Calculated properties

SCAN gives a freestanding sheet of In3GaTe2Se2 (uniaxial strain ε_yy = -1%, y in-plane and ⊥ shortest lattice vector) (remark: doubtful) an electron affinity (EA) of 4.26 eV.